Simulation summary

crystal, case, method, remark, result
the aqueous cleavage of the Si-Si bond of Si(OH)3-Si(SiH3)3 (a cluster model of silicon) by water, "3 further explicit waters, in pure water, associative path", r2SCAN-D4/SMD//B3LYP-D4, this method missed its lab check, "Gibbs energy of the reactant complex relative to the separated reactants (25 °C) 3.4 kJ/mol; Gibbs energy of the first intermediate relative to the separated reactants (adduct, 25 °C) 54.1 kJ/mol; Gibbs energy of the second transition state relative to the separated reactants (Si-Si breaks and H transfer, 25 °C) 59.6 kJ/mol; Gibbs energy of the second intermediate relative to the separated reactants (with the bond broken and a new group on the center, 25 °C) 28.9 kJ/mol; Gibbs energy of the third transition state relative to the separated reactants (2 H transfers, 25 °C) 23.7 kJ/mol; Gibbs energy of the product complex relative to the separated reactants (25 °C) -77.5 kJ/mol"
the aqueous oxidation of the Si-Si bond of SiH2(OH)-SiH3 (a cluster model of silicon) by H2O2 with NH3, "3 further explicit waters, etchant at 1 mol/L, its parts already together, multistep oxidation", ωB97M-V/SMD//B3LYP-D4, this method missed its lab check, "Gibbs energy of the reactant complex relative to the separated reactants (25 °C) 20.6 kJ/mol; Gibbs energy of the first transition state relative to the separated reactants (Si-O forms and H transfer, 25 °C) 37.5 kJ/mol; Gibbs energy of the intermediate relative to the separated reactants (adduct, 25 °C) 32.2 kJ/mol; Gibbs energy of the second transition state relative to the separated reactants (Si-O forms, Si-Si breaks, O-O breaks and H transfer, 25 °C) 51.1 kJ/mol; Gibbs energy of the product complex relative to the separated reactants (25 °C) -518.2 kJ/mol"
"aqueous oxidation of the Ge-Si bond of Ge(OH)-Si at a corner of a ten-atom cage cut from silicon and capped with H, as on a (111) face, with Si elsewhere (a cluster model of SiGe) by HO2⁻", "3 further explicit waters, etchant at 1 mol/L, multistep oxidation", r2SCAN-D4/SMD//B3LYP-D4, this method missed its lab check, "Gibbs energy of the reactant complex relative to the separated reactants (25 °C) -1.6 kJ/mol; Gibbs energy of the first transition state relative to the separated reactants (Si-O forms, 25 °C) 23.5 kJ/mol; Gibbs energy of the intermediate relative to the separated reactants (with the bond whole, 25 °C) -7.5 kJ/mol; Gibbs energy of the second transition state relative to the separated reactants (Ge-O forms, Ge-Si breaks and O-O breaks, 25 °C) -0.6 kJ/mol; Gibbs energy of the product complex relative to the separated reactants (25 °C) -413.9 kJ/mol"
aqueous cleavage of the Si-O bond of Si(OH)2-O in the ring Si(OH)2O(SiH2O)3 (a cluster model of SiO2) by OH⁻ with N(CH3)4⁺, "3 further explicit waters, etchant at 1 mol/L, its parts already together, associative path", ωB97M-V/SMD//B3LYP-D4, this method missed its lab check, "Gibbs energy of the reactant complex relative to the separated reactants (25 °C) -20.2 kJ/mol; Gibbs energy of the first transition state relative to the separated reactants (Si-O forms and H transfer, 25 °C) 32.6 kJ/mol; Gibbs energy of the intermediate relative to the separated reactants (adduct, 25 °C) -5.8 kJ/mol; Gibbs energy of the second transition state relative to the separated reactants (Si-O breaks, 25 °C) 19.3 kJ/mol; Gibbs energy of the product complex relative to the separated reactants (25 °C) -23.9 kJ/mol"
aqueous cleavage of the Si-O bond of SiH(CH3)2-OSiH3 (a cluster model of a silylated oxide or low-k film) by water, "3 further explicit waters, in pure water, direct path with no adduct", ωB97M-V/SMD//B3LYP-D4, this method missed its lab check, "Gibbs energy of the reactant complex relative to the separated reactants (25 °C) 23.1 kJ/mol; Gibbs energy of the transition state relative to the separated reactants (Si-O forms, Si-O breaks and 4 H transfers, 25 °C) 120.8 kJ/mol; Gibbs energy of the product complex relative to the separated reactants (25 °C) 30.3 kJ/mol"
the aqueous cleavage of the Ge-Si bond of GeH(OH)2-SiH3 (a cluster model of SiGe) by NH2O⁻, "3 further explicit waters, etchant at 1 mol/L, associative path", r2SCAN-D4/SMD//B3LYP-D4, this method missed its lab check, "Gibbs energy of the reactant complex relative to the separated reactants (25 °C) -7.9 kJ/mol; Gibbs energy of the first transition state relative to the separated reactants (Ge-O forms and H transfer, 25 °C) 11.5 kJ/mol; Gibbs energy of the first intermediate relative to the separated reactants (adduct, 25 °C) 5.4 kJ/mol; Gibbs energy of the second transition state relative to the separated reactants (Ge-Si breaks, 25 °C) 84.6 kJ/mol; Gibbs energy of the second intermediate relative to the separated reactants (with the bond broken and a new group on the center, 25 °C) 62.6 kJ/mol; Gibbs energy of the third transition state relative to the separated reactants (H transfer, 25 °C) 65.9 kJ/mol"
water-phase oxidation of Ge-H in the germanium model cluster GeH2(GeH3)-H by H2O2 with HCl, "3 further explicit waters, etchant at 1 mol/L, its parts already together, one-step oxidation", ωB97M-V/C-PCM//B3LYP-D4, this method missed its lab check, Gibbs energy of the reactant complex relative to the separated reactants (25 °C) 39.3 kJ/mol; Gibbs energy of the product complex relative to the separated reactants (25 °C) -343.5 kJ/mol
aqueous cleavage of the Si-N bond of Si(OSi(OH)3)(OH)2-NHSiH3 (a cluster model of nitride with silica on it) by water (helped by NH3), "3 further explicit waters, etchant at 1 mol/L, associative path", ωB97M-V/SMD//B3LYP-D4, this method missed its lab check, "Gibbs energy of the reactant complex relative to the separated reactants (25 °C) 12.4 kJ/mol; Gibbs energy of the first transition state relative to the separated reactants (Si-O forms and H transfer, 25 °C) 51.8 kJ/mol; Gibbs energy of the first intermediate relative to the separated reactants (adduct, 25 °C) 33.5 kJ/mol; Gibbs energy of the second transition state relative to the separated reactants (H transfer, 25 °C) 59.2 kJ/mol; Gibbs energy of the second intermediate relative to the separated reactants (adduct, 25 °C) 20.4 kJ/mol; Gibbs energy of the product complex relative to the separated reactants (25 °C) -15.5 kJ/mol"
Si(SiH3)F2-H cluster (silicon model) with its Si-H bond oxidized by H2O2 and NH3 in aqueous solution, "3 further explicit waters, etchant at 1 mol/L, its parts already together, multistep oxidation", PBE0-D3(BJ)/SMD//B3LYP-D4, this method missed its lab check, "Gibbs energy of the reactant complex relative to the separated reactants (25 °C) 27.0 kJ/mol; Gibbs energy of the first transition state relative to the separated reactants (Si-O forms and H transfer, 25 °C) 32.6 kJ/mol; Gibbs energy of the intermediate relative to the separated reactants (adduct, 25 °C) -10.6 kJ/mol; Gibbs energy of the second transition state relative to the separated reactants (H-O forms, Si-H breaks, O-O breaks and H transfer, 25 °C) 34.1 kJ/mol; Gibbs energy of the product complex relative to the separated reactants (25 °C) -463.0 kJ/mol"
Si–O bond cleavage in Si(OSiH3)F2-OSiH3 (a cluster model of SiO2) by OH⁻ in aqueous solution, "no further explicit waters, etchant at 1 mol/L, associative path", ωB97M-V/SMD//B3LYP-D4, "this method missed its lab check; with so few waters the separated reactants lie too high, so the etchant seems too reactive", "Gibbs energy of the reactant complex relative to the separated reactants (25 °C) 17.7 kJ/mol; Gibbs energy of the first transition state relative to the separated reactants (Si-O forms, 25 °C) 37.2 kJ/mol; Gibbs energy of the intermediate relative to the separated reactants (adduct, 25 °C) -109.8 kJ/mol; Gibbs energy of the second transition state relative to the separated reactants (Si-O breaks and H transfer, 25 °C) -38.1 kJ/mol; Gibbs energy of the product complex relative to the separated reactants (25 °C) -72.7 kJ/mol"
hydrolysis of the Si–Ge bond in the SiGe cluster model SiH2(GeH3)-GeH3 by H2O in aqueous solution, "6 further explicit waters, in pure water, associative path", PBE0-D3(BJ)/SMD//B3LYP-D4, this method missed its lab check, "Gibbs energy of the reactant complex relative to the separated reactants (25 °C) 20.6 kJ/mol; Gibbs energy of the first intermediate relative to the separated reactants (adduct, 25 °C) 87.8 kJ/mol; Gibbs energy of the second transition state relative to the separated reactants (Si-Ge breaks, 25 °C) 100.3 kJ/mol; Gibbs energy of the second intermediate relative to the separated reactants (with the bond broken and a new group on the center, 25 °C) 89.1 kJ/mol; Gibbs energy of the product complex relative to the separated reactants (25 °C) -19.1 kJ/mol"
the aqueous cleavage of the Ge-Si bond of Ge(SiH3)(OH)F-SiH3 (a cluster model of SiGe) by HF2⁻, "3 further explicit waters, etchant at 1 mol/L, associative path", LC-ωPBE-D3(BJ)/SMD//B3LYP-D4, this method missed its lab check, "Gibbs energy of the reactant complex relative to the separated reactants (25 °C) 21.9 kJ/mol; Gibbs energy of the first intermediate relative to the separated reactants (adduct, 25 °C) 18.7 kJ/mol; Gibbs energy of the second transition state relative to the separated reactants (Ge-Si breaks, 25 °C) 153.3 kJ/mol; Gibbs energy of the second intermediate relative to the separated reactants (with the bond broken and a new group on the center, 25 °C) 144.8 kJ/mol; Gibbs energy of the third transition state relative to the separated reactants (2 H transfers, 25 °C) 157.6 kJ/mol; Gibbs energy of the product complex relative to the separated reactants (25 °C) -18.1 kJ/mol"
acid-assisted hydrolytic rupture of the Si–Br bond in Si(SiH3)3–Br (a cluster mimicking halogen-etched silicon) by the H3O⁺ ion in aqueous media, "1 further explicit water, etchant at 1 mol/L, associative path", DLPNO-CCSD(T)/CBS//B3LYP-D4 plus ωB97M-V/SMD solvation, "this method missed its lab check; with so few waters the separated reactants lie too high, so the etchant seems too reactive", "Gibbs energy of the reactant complex relative to the separated reactants (25 °C) 41.7 kJ/mol; Gibbs energy of the intermediate relative to the separated reactants (adduct, 25 °C) 85.7 kJ/mol; Gibbs energy of the product complex relative to the separated reactants (25 °C) 85.9 kJ/mol"
Si–Ge bond cleavage in Si(GeH3)(OH)2-GeH3 (a cluster model of SiGe) by F⁻ in aqueous solution, "2 further explicit waters, etchant at 1 mol/L, associative path", r2SCAN-D4/SMD//B3LYP-D4, this method missed its lab check, "Gibbs energy of the reactant complex relative to the separated reactants (25 °C) -8.2 kJ/mol; Gibbs energy of the first transition state relative to the separated reactants (Si-F forms, 25 °C) 16.3 kJ/mol; Gibbs energy of the first intermediate relative to the separated reactants (adduct, 25 °C) 3.5 kJ/mol; Gibbs energy of the second transition state relative to the separated reactants (Si-Ge breaks, 25 °C) 7.3 kJ/mol; Gibbs energy of the second intermediate relative to the separated reactants (with the bond broken and a new group on the center, 25 °C) -16.2 kJ/mol; Gibbs energy of the third transition state relative to the separated reactants (H transfer, 25 °C) -16.6 kJ/mol"
aqueous cleavage of the Si-O bond of Si(OH)F2-OH by HF2⁻ with NH4⁺, "3 further explicit waters, etchant at 1 mol/L, its parts already together, associative path", ωB97M-V/C-PCM//B3LYP-D4, this method missed its lab check, "Gibbs energy of the reactant complex relative to the separated reactants (25 °C) 8.9 kJ/mol; Gibbs energy of the first transition state relative to the separated reactants (Si-F forms and H transfer, 25 °C) 28.6 kJ/mol; Gibbs energy of the first intermediate relative to the separated reactants (adduct, 25 °C) -6.1 kJ/mol; Gibbs energy of the second intermediate relative to the separated reactants (adduct, 25 °C) 13.1 kJ/mol; Gibbs energy of the third transition state relative to the separated reactants (Si-O breaks, 25 °C) 26.6 kJ/mol; Gibbs energy of the product complex relative to the separated reactants (25 °C) -22.2 kJ/mol"
Ge–Ge scission by HF in aqueous media (germanium modeled as the Ge(OH)F2–GeH3 cluster), "3 further explicit waters, etchant at 1 mol/L, associative path", PBE0-D3(BJ)/SMD//B3LYP-D4, this method missed its lab check, "Gibbs energy of the reactant complex relative to the separated reactants (25 °C) 20.0 kJ/mol; Gibbs energy of the first transition state relative to the separated reactants (Ge-F forms and H transfer, 25 °C) 28.5 kJ/mol; Gibbs energy of the intermediate relative to the separated reactants (adduct, 25 °C) 27.1 kJ/mol; Gibbs energy of the second transition state relative to the separated reactants (Ge-Ge breaks and H transfer, 25 °C) 195.6 kJ/mol; Gibbs energy of the product complex relative to the separated reactants (25 °C) 36.6 kJ/mol"
aqueous cleavage of the Si-O bond of SiF-O at a bridgehead of the cage Si(OSiH2O)3SiH (a cluster model of SiO2) by HF2⁻, "3 further explicit waters, etchant at 1 mol/L, associative path", PBE0-D3(BJ)/SMD//B3LYP-D4, this method missed its lab check, "Gibbs energy of the reactant complex relative to the separated reactants (25 °C) 29.8 kJ/mol; Gibbs energy of the first transition state relative to the separated reactants (Si-F forms, 25 °C) 54.2 kJ/mol; Gibbs energy of the intermediate relative to the separated reactants (adduct, 25 °C) 22.8 kJ/mol; Gibbs energy of the second transition state relative to the separated reactants (Si-O breaks and H transfer, 25 °C) 44.7 kJ/mol; Gibbs energy of the product complex relative to the separated reactants (25 °C) -8.3 kJ/mol"
the aqueous cleavage of the In-As bond of In(OH)2(H2O)-AsH2 (a cluster model of InAs) by OH⁻, "2 further explicit waters, etchant at 1 mol/L, hydrolysis", ωB97M-V/C-PCM//B3LYP-D4, this method missed its lab check; includes the metal's uptake of water; the metal may hold too few waters, "Gibbs energy of the reactant complex relative to the separated reactants (25 °C) -73.6 kJ/mol; Gibbs energy of the intermediate relative to the separated reactants (with the bond broken and no new group other than water on the metal, 25 °C) 25.3 kJ/mol; Gibbs energy of the second transition state relative to the separated reactants (H transfer, 25 °C) 36.4 kJ/mol; Gibbs energy of the product complex relative to the separated reactants (25 °C) -9.3 kJ/mol"
Si–Si bond oxidation in SiH(OH)2-SiH3 (Si cluster model) by aqueous ClO⁻, "3 further explicit waters, etchant at 1 mol/L, multistep oxidation", ωB97M-V/C-PCM//B3LYP-D4, this method missed its lab check, "Gibbs energy of the reactant complex relative to the separated reactants (25 °C) 7.8 kJ/mol; Gibbs energy of the first transition state relative to the separated reactants (Si-O forms, 25 °C) 32.0 kJ/mol; Gibbs energy of the intermediate relative to the separated reactants (adduct, 25 °C) 17.0 kJ/mol; Gibbs energy of the second transition state relative to the separated reactants (Si-O forms, Si-Si breaks and O-Cl breaks, 25 °C) 34.5 kJ/mol; Gibbs energy of the product complex relative to the separated reactants (25 °C) -534.3 kJ/mol"
the aqueous cleavage of the Si-O bond of Si(OH)3-OPO(OH)2 (a cluster model of phosphosilicate glass) by HO2⁻ (keeping its O-O bond), "3 further explicit waters, etchant at 1 mol/L, associative path", LC-ωPBE-D3(BJ)/SMD//B3LYP-D4, this method missed its lab check, "Gibbs energy of the reactant complex relative to the separated reactants (25 °C) -90.8 kJ/mol; Gibbs energy of the first transition state relative to the separated reactants (Si-O forms and 2 H transfers, 25 °C) -29.8 kJ/mol; Gibbs energy of the intermediate relative to the separated reactants (adduct, 25 °C) -51.5 kJ/mol; Gibbs energy of the second transition state relative to the separated reactants (Si-O breaks, 25 °C) -38.1 kJ/mol; Gibbs energy of the product complex relative to the separated reactants (25 °C) -68.5 kJ/mol"
the aqueous cleavage of the Si-O bond of Si(OH)3-OC(O)CH3 (a cluster model of deposited SiO2) by HF, "3 further explicit waters, etchant at 1 mol/L, associative path", LC-ωPBE-D3(BJ)/SMD//B3LYP-D4, this method missed its lab check, "Gibbs energy of the reactant complex relative to the separated reactants (25 °C) 17.0 kJ/mol; Gibbs energy of the first transition state relative to the separated reactants (Si-F forms and 2 H transfers, 25 °C) 41.0 kJ/mol; Gibbs energy of the first intermediate relative to the separated reactants (adduct, 25 °C) 12.8 kJ/mol; Gibbs energy of the second transition state relative to the separated reactants (H transfer, 25 °C) 9.4 kJ/mol; Gibbs energy of the second intermediate relative to the separated reactants (adduct, 25 °C) 8.9 kJ/mol; Gibbs energy of the product complex relative to the separated reactants (25 °C) -21.4 kJ/mol"
the aqueous cleavage of the Si-H bond of SiF3-H by acid hydrolysis with H3O⁺, "3 further explicit waters, etchant at 1 mol/L, associative path", DLPNO-CCSD(T)/CBS//B3LYP-D4 plus ωB97M-V/SMD solvation, "this method missed its lab check; probably too high, as the hydronium must stay beside the bond", "Gibbs energy of the reactant complex relative to the separated reactants (25 °C) 37.2 kJ/mol; Gibbs energy of the first transition state relative to the separated reactants (2 Si-O bonds form and H transfer, 25 °C) 100.6 kJ/mol; Gibbs energy of the intermediate relative to the separated reactants (adduct, 25 °C) 72.4 kJ/mol; Gibbs energy of the second transition state relative to the separated reactants (Si-H breaks and H transfer, 25 °C) 117.0 kJ/mol; Gibbs energy of the product complex relative to the separated reactants (25 °C) -39.7 kJ/mol"
"cleavage of Si-C in Si(OH)3-CH2F(aq) under acid hydrolysis by H3O⁺, cluster model of an as-deposited or plasma-exposed low-k dielectric film", "3 further explicit waters, etchant at 1 mol/L, associative path", ωB97M-V/SMD//B3LYP-D4, "this method missed its lab check; probably too high, as the hydronium must stay beside the bond", "Gibbs energy of the reactant complex relative to the separated reactants (25 °C) 30.0 kJ/mol; Gibbs energy of the first transition state relative to the separated reactants (Si-O forms, 25 °C) 61.4 kJ/mol; Gibbs energy of the intermediate relative to the separated reactants (adduct, 25 °C) 54.2 kJ/mol; Gibbs energy of the second transition state relative to the separated reactants (Si-C breaks and 2 H transfers, 25 °C) 190.9 kJ/mol; Gibbs energy of the product complex relative to the separated reactants (25 °C) -70.0 kJ/mol"
scission of the Si-N bond of Si(NH2)3-NH2 (a Si3N4 model cluster) by HF2⁻ in aqueous solution, "1 further explicit water, etchant at 1 mol/L, associative path", ωB97M-V/SMD//B3LYP-D4, "this method missed its lab check; with so few waters the separated reactants lie too high, so the etchant seems too reactive", "Gibbs energy of the reactant complex relative to the separated reactants (25 °C) 24.6 kJ/mol; Gibbs energy of the first transition state relative to the separated reactants (Si-F forms, 25 °C) 56.4 kJ/mol; Gibbs energy of the intermediate relative to the separated reactants (adduct, 25 °C) -6.2 kJ/mol; Gibbs energy of the second transition state relative to the separated reactants (Si-N breaks, 25 °C) 16.2 kJ/mol; Gibbs energy of the product complex relative to the separated reactants (25 °C) -39.7 kJ/mol"
Si–O bond cleavage in Si(OH)3-OSi(OH)2F (a cluster model of SiO2) by HF2⁻ in aqueous solution, "3 further explicit waters, etchant at 1 mol/L, associative path", PBE0-D3(BJ)/SMD//B3LYP-D4, this method missed its lab check, "Gibbs energy of the reactant complex relative to the separated reactants (25 °C) -13.5 kJ/mol; Gibbs energy of the first transition state relative to the separated reactants (Si-F forms, 25 °C) 42.0 kJ/mol; Gibbs energy of the intermediate relative to the separated reactants (adduct, 25 °C) 13.0 kJ/mol; Gibbs energy of the second transition state relative to the separated reactants (Si-O breaks and H transfer, 25 °C) 27.9 kJ/mol; Gibbs energy of the product complex relative to the separated reactants (25 °C) -7.1 kJ/mol"
Si–Si bond scission by OH⁻ in water for the silicon model cluster SiH(SiH3)2–SiH3, "no further explicit waters, etchant at 1 mol/L, associative path", DLPNO-CCSD(T)/CBS//B3LYP-D4 plus ωB97M-V/SMD solvation, "this method missed its lab check; with so few waters the separated reactants lie too high, so the etchant seems too reactive", "Gibbs energy of the reactant complex relative to the separated reactants (25 °C) 18.3 kJ/mol; Gibbs energy of the first transition state relative to the separated reactants (Si-O forms, 25 °C) 35.1 kJ/mol; Gibbs energy of the first intermediate relative to the separated reactants (adduct, 25 °C) -10.2 kJ/mol; Gibbs energy of the second transition state relative to the separated reactants (Si-Si breaks, 25 °C) 14.9 kJ/mol; Gibbs energy of the second intermediate relative to the separated reactants (with the bond broken and a new group on the center, 25 °C) -3.2 kJ/mol; Gibbs energy of the third transition state relative to the separated reactants (H transfer, 25 °C) 4.7 kJ/mol"
oxidation of the Si-Si bond in the SiH3-SiH3 cluster (a model for silicon) by H2O2 in aqueous medium, "2 further explicit waters, etchant at 1 mol/L, multistep oxidation", PBE0-D3(BJ)/SMD//B3LYP-D4, this method missed its lab check, "Gibbs energy of the reactant complex relative to the separated reactants (25 °C) 28.2 kJ/mol; Gibbs energy of the first transition state relative to the separated reactants (Si-O forms, 25 °C) 120.4 kJ/mol; Gibbs energy of the intermediate relative to the separated reactants (with the bond whole, 25 °C) 111.4 kJ/mol; Gibbs energy of the second transition state relative to the separated reactants (Si-O forms, Si-Si breaks and O-O breaks, 25 °C) 111.8 kJ/mol; Gibbs energy of the product complex relative to the separated reactants (25 °C) -453.0 kJ/mol"
the aqueous cleavage of the Si-O bond of SiF3-OSiH3 (a cluster model of SiO2) by water, "no further explicit waters, etchant at 1 mol/L, associative path", r2SCAN-D4/SMD//B3LYP-D4, this method missed its lab check, "Gibbs energy of the reactant complex relative to the separated reactants (25 °C) 10.9 kJ/mol; Gibbs energy of the first transition state relative to the separated reactants (Si-O forms, 25 °C) 22.2 kJ/mol; Gibbs energy of the first intermediate relative to the separated reactants (adduct, 25 °C) 17.8 kJ/mol; Gibbs energy of the second transition state relative to the separated reactants (H transfer, 25 °C) 103.1 kJ/mol; Gibbs energy of the second intermediate relative to the separated reactants (adduct, 25 °C) 37.8 kJ/mol; Gibbs energy of the third transition state relative to the separated reactants (Si-O breaks, 25 °C) 38.0 kJ/mol"
Zr–O bond cleavage in Zr(OH)F2-OZr(OH)3 (a cluster model of ZrO2) by HF2⁻ in aqueous solution, "3 further explicit waters, etchant at 1 mol/L, a path on which the metal first binds the new group", LC-ωPBE-D3(BJ)/SMD//B3LYP-D4, "this method missed its lab check; includes the metal's uptake of water; the metal may hold too few waters; forms with a further bridge, which can be much lower, were left out", "Gibbs energy of the reactant complex relative to the separated reactants (25 °C) -74.2 kJ/mol; Gibbs energy of the first transition state relative to the separated reactants (Zr-F forms and H transfer, 25 °C) -61.0 kJ/mol; Gibbs energy of the first intermediate relative to the separated reactants (with the bond whole and a new group other than water on the metal, 25 °C) -131.5 kJ/mol; Gibbs energy of the second transition state relative to the separated reactants (Zr-F forms, Zr-O breaks and H transfer, 25 °C) -98.5 kJ/mol; Gibbs energy of the second intermediate relative to the separated reactants (with the bond whole and a new group other than water on the metal, 25 °C) -160.1 kJ/mol; Gibbs energy of the third transition state relative to the separated reactants (Zr-O breaks, 25 °C) -111.9 kJ/mol"
Si–O bond cleavage in Si(OSiH3)(OH)2-OH (a cluster model of SiO2) by H2F3⁻ in aqueous solution, "3 further explicit waters, etchant at 1 mol/L, associative path", PBE0-D3(BJ)/SMD//B3LYP-D4, this method missed its lab check, "Gibbs energy of the reactant complex relative to the separated reactants (25 °C) 4.9 kJ/mol; Gibbs energy of the first transition state relative to the separated reactants (Si-F forms and H transfer, 25 °C) 53.9 kJ/mol; Gibbs energy of the first intermediate relative to the separated reactants (adduct, 25 °C) 31.5 kJ/mol; Gibbs energy of the second intermediate relative to the separated reactants (adduct, 25 °C) 24.4 kJ/mol; Gibbs energy of the second transition state relative to the separated reactants (Si-O breaks, 25 °C) 28.4 kJ/mol; Gibbs energy of the product complex relative to the separated reactants (25 °C) -3.0 kJ/mol"
wet-etch step in which H2SO4 in water breaks the Al-O bond of the Al2O3 cluster model Al(OH)2(H2O)-OAl(OH)2(H2O), "3 further explicit waters, etchant at 1 mol/L, its parts already together, a path on which the metal first binds the new group", PBE0-D3(BJ)/SMD//B3LYP-D4, "this method missed its lab check; includes the metal's uptake of water; the metal may hold too few waters; forms with a further bridge, which can be much lower, were left out", "Gibbs energy of the reactant complex relative to the separated reactants (25 °C) -80.2 kJ/mol; Gibbs energy of the first transition state relative to the separated reactants (Al-O forms and H transfer, 25 °C) -48.7 kJ/mol; Gibbs energy of the product complex relative to the separated reactants (25 °C) -82.3 kJ/mol"
Si–O bond cleavage in SiH(GeH3)2-OH (a cluster model of SiGe) by F⁻ in aqueous solution, "3 further explicit waters, etchant at 1 mol/L, associative path", ωB97M-V/C-PCM//B3LYP-D4, this method missed its lab check, "Gibbs energy of the reactant complex relative to the separated reactants (25 °C) 21.9 kJ/mol; Gibbs energy of the first transition state relative to the separated reactants (Si-F forms, 25 °C) 30.6 kJ/mol; Gibbs energy of the intermediate relative to the separated reactants (adduct, 25 °C) 15.0 kJ/mol; Gibbs energy of the product complex relative to the separated reactants (25 °C) 85.2 kJ/mol"